First-principles data

| Compound | Space group | Case | Functional | Remark | Result |
|---|---|---|---|---|---|
| amorphous In-Ga-Zn oxide (In:Ga:Zn = 2:1:2) | - | O atom (bonded to 2 In and 2 Zn at 1.96 to 2.16 Å), defect-free, quenched sample 3 | r²SCAN | such values missed their lab check; a learned potential made the glass; the sign means little, as η is near 1 | oxygen-17 quadrupolar coupling C_Q -2.75 MHz; EFG asymmetry parameter η 0.96 |
| the reaction Hf(N(CH3)2)(NH2)* → Hf(N(CH3)2)* + NH2* on Hf/N-terminated HfN(100) | - | - | harmonic transition-state theory on r2SCAN+rVV10//rev-vdW-DF2 | the same calculation in rev-vdW-DF2 missed its lab check on barriers; the program warned about an electronic state | log10(k$_f$/s⁻¹) at 200 °C -2.9; log10(k$_f$/s⁻¹) at 300 °C -0.2; log10(k$_f$/s⁻¹) at 400 °C 1.8; log₁₀(k_−1/s⁻¹), reverse step, per site with θ = 1 for each reacting adsorbate, T = 300 °C 11.7 |
| bare Mo(110) | - | surface Mo atom (bonded to 10 Mo, and to O of the adsorbate; level with the adsorbate-free surface's top heavy atom; one of 3 alike) beside intact adsorbed EtCOOH, coverage 0.89 per nm² | PBEsol ΔSCF on r2SCAN+rVV10 geometries | its lab check passed, but had no case like this | Fermi-referenced Mo 3d5/2 XPS binding energy calibrated to a single measured peak 227.84 eV; E$_B$(Mo 3d5/2) − E$_B$(substrate Mo 3d5/2) -0.05 eV |
| zinc blende Al0.83Sc0.17N with In on 2.08% of the cation sites | - | stress-free, one quasi-random Al39Sc8InN48 cell | r2SCAN+rVV10 | - | effective coordination number of Al 4.0; mean interatomic distance from Al to its bonded neighbors 1.902 angstrom; effective coordination number of Sc 4.0; mean interatomic distance from Sc to its bonded neighbors 2.061 angstrom; effective coordination number of In 4.0; mean interatomic distance from In to its bonded neighbors 2.117 angstrom |
| ruthenium (0001) bearing a complete H adlayer in the fcc positions | - | Br atom (bonded to Ru of the surface) of reacted Br2 (split into 2 × Br (on Ru)), coverage 0.99 per nm² | PBEsol ΔSCF on r2SCAN+rVV10 geometries | other products may be lower | Fermi-referenced Br 3d5/2 XPS binding energy calibrated to a single measured peak 67.23 eV |
| amorphous Ga-Zn oxide (Ga:Zn = 1:5) | - | Zn atom (bonded to 3 O and 1 H; to 4 O without the defect; 1.78 Å from the defect) at an O vacancy holding one H (charge -1; as H on metal; the missing O was bonded to 1 Ga and 3 Zn; nearest metals Zn at 1.4 Å, Zn at 1.9 Å, Zn at 2.0 Å, Ga at 2.3 Å and Zn at 3.3 Å) | r²SCAN | not checked against measurements; a learned potential made the glass; it may ionize in a larger cell; metals trap two of the electrons, and in HSE06 such forms are almost never as stable as charge +1; without the cell's charged background, about 0.2 eV higher per unit of positive charge; with the core hole its sign may differ | initial-state chemical shift of the Zn 1s binding energy from its mean in the defect-free film 0.34 eV; ΔE$_B$(Zn 1s, initial state) with respect to the same site in the defect-free cell 0.50 eV |
| AlN(10$\bar{1}$0), starting from the clean surface, with 4.3 N per nm² each exchanged for 3 F | - | removal of one surface atom as AlF3(g), 0.93 nm² cell | RPBE//r2SCAN+rVV10 | not checked against measurements; a rebuilt layer, which a real surface needn't reach; an upper bound | removal energy of the most easily removed site found, with surface species providing any ligands 2.46 eV |
| a-In-Zn-O (cation ratio In:Zn = 2:1) | - | Zn atom (bonded to 4 O; 3.13 Å from the defect) at interstitial H (charge +1; as a hydroxyl; nearest metals Zn at 2.4 Å, Zn at 2.5 Å, In at 2.6 Å, In at 2.7 Å and In at 2.9 Å) | r²SCAN | such values missed their lab check; a learned potential made the glass | C_Q (e²qQ/h) of ⁶⁷Zn 17.1 MHz; EFG asymmetry parameter η 0.74 |
| isolated slab with 7 metal-atom layers built from bulk ferroelectric Pca21 Hf$_{0.5}$Zr$_{0.5}$O$_2$ in the (101) orientation | - | polar axis c, Hf and Zr in alternate planes, bare | one-shot HSE06 on r2SCAN+rVV10 orbitals and geometries | not checked against measurements; the k-mesh can miss a band edge | ionisation potential at the positive polar surface 5.52 eV; ionization potential (IP) of the negative polar face 7.44 eV; electron affinity χ of the positively poled surface 1.48 eV; P− surface electron affinity 3.39 eV; computed electronic band gap (counting any surface states) 4.05 eV |
| H-terminated Si$_{0.5}$Ge$_{0.5}$(100)-(2×1) (one H per dimer atom) | - | O atom (in O2; bonded to O, and to Si of the surface; one of 2 alike) of reacted O2 (inserted into a surface Si-Si bond), coverage 0.82 per nm² | HSE06 ΔSCF on r2SCAN+rVV10 geometries | not checked against measurements; one random arrangement of the alloy; other products may be lower; less sure, as electrons probably drifted into a level that the hole pulls down | ΔBE(O 1s) vs. gas-phase H$_2$O (reference O bonded to 2 H) -3.42 eV |
| Hf-doped InGaZnO$_4$ (R3m, 6.25% of Ga sites, 7.7×10²⁰ cm⁻³) | - | crystal with Ga and Zn in separate layers, periodic array of neutral dopants, at the undoped r2SCAN lattice, no spin-orbit coupling | LAK on r2SCAN geometries | not checked against measurements | doped-to-undoped band velocity ratio at the Fermi surface, corrected for supercell band folding 0.98; band-unfolding weight on the Fermi surface 99 %; Hf-derived fraction of the band at the Fermi level E$_F$ 0.6 %; wavefunction weight of the undoped band on the replaced atom at k$_F$ 1.0 % |
| amorphous oxide with a metal composition of In:Ga:Zn = 10:1:1 | - | O atom (bonded to 3 In; 4.00 Å from the defect) at an O vacancy holding one H (charge +1; as H on metal; the missing O was bonded to 2 In and 1 Ga; nearest metals Ga at 2.0 Å, In at 2.4 Å, In at 2.7 Å, In at 3.1 Å and In at 3.3 Å) | r²SCAN | such values missed their lab check; a learned potential made the glass | oxygen-17 quadrupolar coupling C_Q 2.88 MHz; EFG asymmetry parameter η 0.89 |
| slab model of the monoclinic ZrO$_2$ ($\bar{1}$11) surface (P21/c, free-standing, 2 cation layers) | - | bare | r2SCAN+rVV10 | this method missed its lab check | cation interlayer relaxation Δd_1,2 vs. bulk (counted from the surface inward, top and bottom averaged) 0.8 % |
| the reaction acac* + N2H4* → Hacac* + NH2NH* on Rh(111) | - | Hacac: acetylacetone (enol), acac: acetylacetonate | harmonic transition-state theory on RPBE//rev-vdW-DF2 | - | log₁₀(k_−1/s⁻¹), reverse step, per site with θ = 1 for each reacting adsorbate, T = 300 °C 8.8 |
| gas-phase oxidative addition MoHCp(CO)2 + SiH4 → MoH2(SiH3)Cp(CO)2 | - | - | ωB97X-D3(BJ) | the bond is only partly broken in the product | Hirshfeld atomic charge q(Mo) in the product 0.29 e |
| gaseous PbI3 | - | name: lead triiodide | ωB97M-V//ωB97X-D3(BJ) | not checked against measurements; probably a little low, as the bonds to iodine come out too short | EA_vert 3.71 eV; vertical detachment energy (VDE) of the anion 4.36 eV |
| monoclinic HfO2 | P21/c | C on O's site, threefold O site, charge -2, no free-carrier scattering, 1e20 defects/cm³ | r2SCAN + T-matrix and Boltzmann transport | this method missed its lab check on dopants that give free carriers; the defect's scattering is probably a little low; the host's anharmonic force constants fit less well than usual | mean defect-induced phonon scattering rate at 1.5 THz 3.0 ns⁻¹; mean defect-induced phonon scattering rate at 2 THz 14 ns⁻¹; mean defect-induced phonon scattering rate at 3 THz 63 ns⁻¹; mean defect-induced phonon scattering rate at 4 THz 53 ns⁻¹; mean defect-induced phonon scattering rate at 6 THz 64 ns⁻¹; mean defect-induced phonon scattering rate at 8 THz 93 ns⁻¹ |
| As DB (backed by 2 Ga) near the Al$_2$O$_3$/GaAs(001) interface (As-terminated GaAs) | - | 0.7 Å into the GaAs from interface 1, the upper As-terminated (001) face of GaAs against Al2O3, total charge 0, reaction: among the atoms of As• + H2O, a step that breaks O-H and forms As-H and Al-O | r2SCAN + harmonic transition-state theory | one path at one site in one model; a more direct path may be much lower; the reactants have a lower arrangement; only H's modes are counted; no tunnelling; not checked against measurements | KIE (k$_H$/k$_D$) of the forward reaction at 125 °C 4.3; KIE (k$_H$/k$_D$) of the forward reaction at 400 °C 2.4 |
| Ge (Fd-3m) with Bi on 1.85% of the Ge sites (8.1×10²⁰ cm⁻³) | - | periodic array of neutral dopants, at the undoped r2SCAN lattice, no spin-orbit coupling, conduction band edge taken at L | LAK on r2SCAN geometries | not checked against measurements | rigid-band Fermi level above the CBM of the pristine host at the same electron density 0.399 eV; density of states at E$_F$ with the host bands unperturbed and E$_F$ shifted to give the same electron concentration 5.4e+21 per eV per cm³ |
| the gas-phase dissociation GeMe2(iPr) → GeMe2 + iPr | - | - | PBE0-D3(BJ)//ωB97X-D3(BJ) | not checked against measurements; a structure keeps a stray imaginary mode | bond strength (BDE, 0 K) 1.78 eV |
| gas-phase abstraction reaction of RhCl(PF3)2 with SiCl3 to give Rh(PF3)2 and SiCl4 | - | - | ωB97X-D3(BJ) | - | ΔS of reaction at 1 bar and 298 K -12.3 J/(mol K); zero-point energy difference (products minus reactants) -0.8 kJ/mol |
| rock-salt ScBi | - | r2SCAN structure | HSE | without dispersion, so weakly bound layers or chains may lie too far apart | ρ₀ × λ, isotropic constant electron mean free path 60.7 ×10⁻¹⁶ Ω m² |
| reaction Ti(CH3CH(CH3)O)3(NH)* → Ti(CH3CH(CH3)O)3* + NH* on N/Ti-terminated TiN(100) | - | - | rev-vdW-DF2 | this method puts whole depositions too far uphill | Δ$_r$E for separately adsorbed species 1.85 eV |
| La substituting for Hf at the 180° domain wall on (100) in ferroelectric orthorhombic (Pca2_1) Hf$_{0.5}$Zr$_{0.5}$O$_2$ | - | with the tetragonal pattern kept and the polar layers in register, cations ordered in planes that alternate along c, charge -1, defect at (0, 0, 0) of the non-polar parent's cell, one defect per 51 Å² of wall | PBEsol on r2SCAN+rVV10 geometries | not checked against measurements; uncorrected for its images' field, which can attract the wall | magnitude of ΔE between the domains on either side of the wall 0.024 eV |
| the gas-phase dissociation CF3CF=CHF⁺ → CF3CCHF + F⁺ | - | parent molecule: (Z)-1,2,3,3,3-pentafluoropropene | ωB97M-V//ωB97X-D3(BJ) | not checked against measurements | energy of dissociation at 0 K 12.28 eV |
| amorphous oxide with a metal composition of In:Ga:Zn = 2:3:1 | - | Ga atom (bonded to 4 O; 3.56 Å from the defect) at an O vacancy (charge 0; the missing O was bonded to 1 In and 2 Ga; nearest metals In at 1.4 Å, Ga at 2.0 Å, Ga at 2.5 Å, Zn at 3.5 Å and Ga at 3.5 Å) | LAK on r2SCAN geometries | such values missed their lab check; a learned potential made the glass | ⁷¹Ga NMR quadrupolar coupling parameter C_Q 7.5 MHz |
| Ta$_2$N | P$\bar{3}$m1, trigonal | - | r2SCAN+SOC + Boltzmann transport | the same calculation in r2SCAN missed its lab check | ρ$_a$(373 K), phonon-limited 32.4 μΩ cm; phonon-limited electrical resistivity along c at 373 K 17.7 μΩ cm; direction-averaged phonon-limited resistivity at 373 K 25.4 μΩ cm |
| amorphous oxide with a metal composition of In:Ga:Zn = 1:1:4 | - | Ga atom (bonded to 4 O at 1.84 to 1.90 Å), defect-free, quenched sample 1 | HSE06 on r2SCAN geometries | such values missed their lab check; a learned potential made the glass | ⁷¹Ga NMR quadrupolar coupling parameter C_Q 33.9 MHz |
| Al,F-codoped t-ZrO$_2$ (P42/nmc) with 12.5% Al on the cation sublattice and 6.25% F on the anion sublattice | - | stress-free, one quasi-random Zr28Al4O60F4 cell | HSE | not checked against measurements; the tetragonal cell is distorted, and is tetragonal only on average | computed electronic band gap (counting any defect levels) 5.76 eV |
| Mn at the Σ = 9 (221)[1$\bar{1}$0] symmetric tilt grain boundary in fcc Ir | - | substituting for Ir, 4.51 solute atoms per nm² | DFT-LDA | - | magnetic moment of the Mn impurity 2.38 Bohr magnetons |
| interstitial O in amorphous In-Ga-Zn oxide (In:Ga:Zn = 3:1:1) | - | at a site where it rests at charge 0 as a peroxide ion, with O bonded to Zn at 2.01 Å, Zn at 2.01 Å, Zn at 2.09 Å, and O bonded to Zn at 1.95 Å, In at 2.42 Å, Zn at 2.46 Å | DD-PBE0 | a learned potential made the glass; not checked against measurements, and a related check on crystals missed; a single hole may be bound too weakly; one site in one model | effective U parameter (correlation energy) -0.93 eV |
| atomic F adsorbed on hydroxylated α-Al2O3(1-102), with 4.1 terminal OH and 4.1 bridging OH per nm² | - | coverage 0.82 per nm² | r2SCAN+rVV10 | a bond of the surface opens | distortion energy of the surface on adsorption 2.64 eV; interaction energy of adsorbate and substrate frozen in their adsorbed geometries -5.98 eV; nonlocal correlation contribution to the adsorption energy (dispersion) -0.09 eV; adsorption-induced change in zero-point energy 0.06 eV; highest harmonic wavenumber of the adsorbate 670 1/cm |